First-principles data

[HSE06 hybrid DFT] monoclinic Al₄Ni₂Co₃Ru₃ (space group #10), (100) slab, slab thickness = 18.2 Å: density of states within about 0.2 eV of the Fermi energy = 0.341 states/eV per atom, degree of spin polarisation around EF = -3.71 %, maximum local spin moment = 1.774 μ_B
[DFT (PBEsol)] MgPd2Zn (space group P4/mmm), (110) surface, 4.2 Å film (remark: doubtful): density of states within about 0.2 eV of the Fermi energy = 0.525 states/eV per atom
[HSE06 hybrid DFT] monoclinic AuFeLa₃ (space group #12): density of states within about 0.2 eV of the Fermi energy = 0.715 states/eV per atom, degree of spin polarisation around EF = -7.11 %, maximum local spin moment = 2.821 μ_B
[DFT (PBEsol)] tetragonal Ru₂YbSi₂ (space group #139), (100) slab, slab thickness = 6.2 Å (remark: doubtful): density of states within about 0.2 eV of the Fermi energy = 2.212 states/eV per atom
[r2SCAN meta-GGA] rhombohedral SnAu₂Mg₄ (space group #166), (101̄1) slab, slab thickness = 11.9 Å: density of states within about 0.2 eV of the Fermi energy = 0.325 states/eV per atom
[r2SCAN meta-GGA] ZrCu2Zn (space group Fm-3m), (110) surface, 8.7 Å film: density of states within about 0.2 eV of the Fermi energy = 0.385 states/eV per atom
[HSE06 hybrid DFT] 4H-Ag (space group P63/mmc), (10-11) surface, 4.2 Å film: density of states within about 0.2 eV of the Fermi energy = 0.260 states/eV per atom
[mTASK] tetragonal Bi₄Y₅Se (space group #87), (100) slab, slab thickness = 19.4 Å (remark: doubtful): density of states within about 0.2 eV of the Fermi energy = 0.251 states/eV per atom
[r2SCAN+SOC] tetragonal Cu₃Ag (space group #123): density of states within about 0.2 eV of the Fermi energy = 0.291 states/eV per atom
[HSE06 hybrid DFT] tetragonal Al₄RuSc₅ (space group #123): density of states within about 0.2 eV of the Fermi energy = 0.272 states/eV per atom
[TM] Pd2AsSe (space group P21/c), (001) surface, 5.7 Å film (remark: doubtful: the average over energy may be far from the value at the Fermi level itself, and can even change the other way): density of states within about 0.2 eV of the Fermi energy = 0.577 states/eV per atom
[DFT (PBEsol)] tetragonal NiPdLa₄ (space group #124), (101) slab, slab thickness = 7.1 Å: density of states within about 0.2 eV of the Fermi energy = 1.138 states/eV per atom
[HISS+SOC] hexagonal Al₃PtY₃Ge₂ (space group #189), (101̄0) slab, slab thickness = 18.0 Å: density of states within about 0.2 eV of the Fermi energy = 0.253 states/eV per atom
[HSE06 hybrid DFT] orthorhombic Ga₂In₂IrSr (space group #51), (001) slab, slab thickness = 21.8 Å: density of states within about 0.2 eV of the Fermi energy = 0.330 states/eV per atom
[r2SCAN meta-GGA] TaRh (space group P4/mmm), (101) surface, 4.6 Å film: density of states within about 0.2 eV of the Fermi energy = 1.199 states/eV per atom
[DFT (PBEsol)] tetragonal Cu₂PtCo (space group #139), (100) slab, slab thickness = 5.5 Å: density of states within about 0.2 eV of the Fermi energy = 1.278 states/eV per atom, degree of spin polarisation around EF = -73.32 %, maximum local spin moment = 1.828 μ_B
[r2SCAN meta-GGA] Zn₉Hf₂Sc, (100)-oriented film, ~8 Å thick, indexed on the ordered crystal's axes, outermost Zn replaced by Hg: density of states within about 0.2 eV of the Fermi energy = 0.682 states/eV per atom
[BLYP] monoclinic Zn₆PdSc₂ (space group #12): density of states within about 0.2 eV of the Fermi energy = 0.569 states/eV per atom
[HSE03] orthorhombic NbTaGe (space group #62), (001) slab, slab thickness = 8.4 Å: density of states within about 0.2 eV of the Fermi energy = 0.411 states/eV per atom
[DFT (PBEsol)] tetragonal FeScC₂ (space group #129), (100) slab, slab thickness = 8.3 Å: density of states within about 0.2 eV of the Fermi energy = 0.553 states/eV per atom, degree of spin polarisation around EF = -53.96 %, maximum local spin moment = 1.897 μ_B
[r2SCAN+rVV10] tetragonal Ni₅Ti₃ (space group #123), (110) slab, slab thickness = 10.8 Å: density of states within about 0.2 eV of the Fermi energy = 0.686 states/eV per atom
[DFT (PBEsol)] Nb2WCN2 (space group P-6m2), (11-20) surface, 8.8 Å film: density of states within about 0.2 eV of the Fermi energy = 0.456 states/eV per atom
[r2SCAN meta-GGA] Sn₂In₃Mg, (010)-oriented film, approximately 14 Å thick, indexed in the unit cell of the ordered structure (remark: doubtful): density of states within about 0.2 eV of the Fermi energy = 0.488 states/eV per atom
[MVS] tetragonal Mo₂V (space group #139), (001) slab, slab thickness = 4.6 Å (remark: doubtful): density of states within about 0.2 eV of the Fermi energy = 1.084 states/eV per atom, degree of spin polarisation around EF = 19.31 %, maximum local spin moment = 1.173 μ_B
[AM05] monoclinic Sc₅CO₅ (space group #12), (100) slab, slab thickness = 9.4 Å: density of states within about 0.2 eV of the Fermi energy = 0.388 states/eV per atom
[HSE06 hybrid DFT] Ti2PtCuAl2 (space group P-6m2): density of states within about 0.2 eV of the Fermi energy = 0.568 states/eV per atom
[HSE12s] Pt2NiCu3 (space group C2/m), (100) surface, 7.8 Å film: density of states within about 0.2 eV of the Fermi energy = 0.368 states/eV per atom
[DFT-LDA] tetragonal Al₅Ni₄Ti (space group #123): density of states within about 0.2 eV of the Fermi energy = 0.497 states/eV per atom
[HLE17] hexagonal PdPt (space group #187), (112̄0) slab, slab thickness = 12.2 Å (remark: doubtful): density of states within about 0.2 eV of the Fermi energy = 1.879 states/eV per atom
[BEEF-vdW] tetragonal SnNi₂U₂ (space group #127), (100) slab, slab thickness = 6.7 Å: density of states within about 0.2 eV of the Fermi energy = 1.933 states/eV per atom, degree of spin polarisation around EF = 40.42 %, maximum local spin moment = 2.034 μ_B
[GAM] cubic InZnAgPd (space group #216), (110) slab, slab thickness = 9.0 Å: density of states within about 0.2 eV of the Fermi energy = 0.366 states/eV per atom
[HLE17] trigonal VMoC₂ (space group #164), (101̄0) slab, slab thickness = 7.4 Å: density of states within about 0.2 eV of the Fermi energy = 0.760 states/eV per atom